Calculated properties

Q: What does PBEsol give for Ru$_{6}$YLaSi$_{4}$ (space group P6/mmm, hexagonal) (remark: doubtful: the cell and its end members may not have kept one structure)?
A: The mixing energy relative to YRu$_{3}$Si$_{2}$ and LaRu$_{3}$Si$_{2}$ in the P6/mmm structure is 6.504 meV atom⁻¹.